r²SCAN shifted to the HSE06 gap + spin-orbit coupling predicts that K2UO4 (Pbam) has a refractive index n (λ → ∞) of 1.81, an optical dielectric constant of 3.29, a refractive index at 589 nm of 1.85, a long-wavelength birefringence of 0.173, an optical birefringence at 589 nm of 0.200 and an Abbe number Vd of 30.
r²SCAN shifted to the HSE06 gap predicts that Li3Tm2ScSe6 (C2/m) has a refractive index n (λ → ∞) of 2.50, an optical dielectric constant of 6.26, a refractive index at 589 nm of 2.69, a long-wavelength birefringence of 0.128, an optical birefringence at 589 nm of 0.186 and a threshold energy for direct absorption of 1 per micrometer of 3.21 eV.
r²SCAN+U+rVV10 shifted to the HSE06 gap predicts that Mn₂Rb₃I₂Br₅ (#139) has a refractive index n (λ → ∞) of 1.85, an optical dielectric constant of 3.44, a refractive index at 589 nm of 1.90, a long-wavelength birefringence of 0.022, an optical birefringence at 589 nm of 0.026 and an Abbe number Vd of 25.
r²SCAN+U+rVV10 shifted to the HSE06 gap gives CrOF (Pmmn) a refractive index n (λ → ∞) of 1.93, an optical dielectric constant of 3.71, a refractive index at 589 nm of 1.97, a long-wavelength birefringence of 0.229, an optical birefringence at 589 nm of 0.272 and an Abbe number Vd of 28.
r²SCAN+rVV10 shifted to the HSE06 gap gives AlCuBr₂Cl₂ (#5) a refractive index n (λ → ∞) of 1.80, an optical dielectric constant of 3.22, a refractive index at 589 nm of 1.82, a long-wavelength birefringence of 0.019, an optical birefringence at 589 nm of 0.020 and an Abbe number Vd of 38.
r²SCAN+rVV10 shifted to the HSE06 gap predicts that C6H4F2O (P212121) has a refractive index n (λ → ∞) of 1.72, an optical dielectric constant of 2.95, a refractive index at 589 nm of 1.76, a long-wavelength birefringence of 0.049, an optical birefringence at 589 nm of 0.056 and an Abbe number Vd of 25.
r²SCAN shifted to the HSE06 gap gives BiOF (Pnma) a refractive index n (λ → ∞) of 2.12, an optical dielectric constant of 4.50, a refractive index at 589 nm of 2.18, a long-wavelength birefringence of 0.133, an optical birefringence at 589 nm of 0.148 and an Abbe number Vd of 27. As measured, BiOF (zavaritskite, P4/nmm) has a refractive index of 2.213 (at 589 nm).
r²SCAN+rVV10 shifted to the HSE06 gap predicts that TaIn₂RbBr₈ (#10) has a refractive index n (λ → ∞) of 2.67, an optical dielectric constant of 7.12, a refractive index at 589 nm of 1.42, a long-wavelength birefringence of 1.098, an optical birefringence at 589 nm of 1.388 and a threshold energy for direct absorption of 1 per micrometer of 1.07 eV.
r²SCAN+rVV10 shifted to the HSE06 gap predicts that TiCdRb₂S₄ (#59) has a refractive index n (λ → ∞) of 2.11, an optical dielectric constant of 4.45, a refractive index at 589 nm of 2.24, a long-wavelength birefringence of 0.033, an optical birefringence at 589 nm of 0.057 and an Abbe number Vd of 10.
r²SCAN shifted to the HSE06 gap gives BeAsH (#26) a refractive index n (λ → ∞) of 2.68, an optical dielectric constant of 7.17, a refractive index at 589 nm of 2.93, a long-wavelength birefringence of 0.375, an optical birefringence at 589 nm of 0.431 and a threshold energy for direct absorption of 1 per micrometer of 2.18 eV.
r²SCAN+U shifted to the HSE06 gap gives In₂Mn₂O₇ (#227) a refractive index n (λ → ∞) of 2.45, an optical dielectric constant of 6.02, a refractive index at 589 nm of 2.61, an Abbe number Vd of 11, a threshold energy for direct absorption of 1 per micrometer of 3.24 eV and a calculated energy difference ΔE (absorption onset minus band gap) of 0.59 eV.
r²SCAN shifted to the HSE06 gap gives ZrCsBS₄ (#11) a refractive index n (λ → ∞) of 2.40, an optical dielectric constant of 5.75, a refractive index at 589 nm of 2.62, a long-wavelength birefringence of 0.172, an optical birefringence at 589 nm of 0.283 and a threshold energy for direct absorption of 1 per micrometer of 2.28 eV.
r²SCAN+U shifted to the HSE06 gap gives TiLaCaO₄ (#39) a refractive index n (λ → ∞) of 2.22, an optical dielectric constant of 4.92, a refractive index at 589 nm of 2.92, a long-wavelength birefringence of 0.189, an optical birefringence at 589 nm of 1.097 and a threshold energy for direct absorption of 1 per micrometer of 2.00 eV.
r²SCAN+U shifted to the HSE06 gap gives TcNiAcO₆ (#149) a refractive index n (λ → ∞) of 2.66, an optical dielectric constant of 7.05, a refractive index at 589 nm of 3.07, a long-wavelength birefringence of 0.223, an optical birefringence at 589 nm of 0.101 and a threshold energy for direct absorption of 1 per micrometer of 1.31 eV.
r²SCAN shifted to the HSE06 gap gives SnLa₂F₈ (#12) a refractive index n (λ → ∞) of 1.72, an optical dielectric constant of 2.97, a refractive index at 589 nm of 1.75, a long-wavelength birefringence of 0.023, an optical birefringence at 589 nm of 0.023 and an Abbe number Vd of 44.
r²SCAN shifted to the HSE06 gap gives K₂SrSe₂O₈ (#166) a refractive index n (λ → ∞) of 1.67, an optical dielectric constant of 2.78, a refractive index at 589 nm of 1.68, a long-wavelength birefringence of 0.003, an optical birefringence at 589 nm of 0.004 and an Abbe number Vd of 61.
r²SCAN+U shifted to the HSE06 gap gives CrSnO(BO3) (Pnma) a refractive index n (λ → ∞) of 2.12, an optical dielectric constant of 4.47, a refractive index at 589 nm of 2.19, a long-wavelength birefringence of 0.168, an optical birefringence at 589 nm of 0.207 and an Abbe number Vd of 19.
r²SCAN+rVV10 shifted to the HSE06 gap predicts that C₂₆H₄₂N₄ (#2) has a refractive index n (λ → ∞) of 1.67, an optical dielectric constant of 2.80, a refractive index at 589 nm of 1.70, a long-wavelength birefringence of 0.126, an optical birefringence at 589 nm of 0.152 and an Abbe number Vd of 33.
r²SCAN+rVV10 shifted to the HSE06 gap predicts that C₁₉H₁₁BrN₂O₃ (#2) has a refractive index n (λ → ∞) of 1.82, an optical dielectric constant of 3.32, a refractive index at 589 nm of 1.89, a long-wavelength birefringence of 0.407, an optical birefringence at 589 nm of 0.490 and an Abbe number Vd of 14.
r²SCAN+U shifted to the HSE06 gap predicts that MoCs₃F₈ (#121) has a refractive index n (λ → ∞) of 1.61, an optical dielectric constant of 2.59, a refractive index at 589 nm of 1.63, a long-wavelength birefringence of 0.021, an optical birefringence at 589 nm of 0.022 and an Abbe number Vd of 51.
r²SCAN+rVV10 shifted to the HSE06 gap gives Tl₄FrBr₅ (#71) a refractive index n (λ → ∞) of 2.06, an optical dielectric constant of 4.25, a refractive index at 589 nm of 2.16, a long-wavelength birefringence of 0.028, an optical birefringence at 589 nm of 0.030 and an Abbe number Vd of 14.
r²SCAN+U shifted to the HSE06 gap gives WU₃Cs₂O₁₂ (#12) a refractive index n (λ → ∞) of 1.99, an optical dielectric constant of 3.97, a refractive index at 589 nm of 2.05, a long-wavelength birefringence of 0.025, an optical birefringence at 589 nm of 0.021 and an Abbe number Vd of 22.
r²SCAN+rVV10 shifted to the HSE06 gap predicts that CsYZnTe2Se (Cmcm) has a refractive index n (λ → ∞) of 2.48, an optical dielectric constant of 6.15, a refractive index at 589 nm of 2.75, a long-wavelength birefringence of 0.113, an optical birefringence at 589 nm of 0.297 and a threshold energy for direct absorption of 1 per micrometer of 2.28 eV.
r²SCAN+U shifted to the HSE06 gap predicts that FeK₃As₂O₆ (#164) has a refractive index n (λ → ∞) of 1.95, an optical dielectric constant of 3.82, a refractive index at 589 nm of 2.07, a long-wavelength birefringence of 0.128, an optical birefringence at 589 nm of 0.165 and a threshold energy for direct absorption of 1 per micrometer of 2.82 eV.